## cubic Eu1 Tl3 (110) [Pm-3m], top layer half a layer of Tl, then EuTl
r2SCAN results
work function: 3.60 eV